First-principles data

compound	symmetry	case	method	remark	result
tungsten mononitride	Pm-3m	V_W–B complex, B adjacent to 3 N	r2SCAN	not checked against measurements	binding energy of interstitial boron to the vacancy excluding ZPE (positive for attraction) 0.90 eV; binding energy E_b between the vacancy and the B interstitial (zero-point vibrations included, positive if binding is favourable) 0.90 eV
tungsten monocarbide	P-6m2	V_C–B complex, B coordinated by 6 W and 2 C	PBEsol on rescaled r²SCAN geometries	not checked against measurements	binding energy of interstitial boron to the vacancy excluding ZPE (positive for attraction) 2.60 eV; zero-point-corrected vacancy binding energy E_bind of interstitial B (ZPE from r2SCAN, positive when binding is favorable) 2.61 eV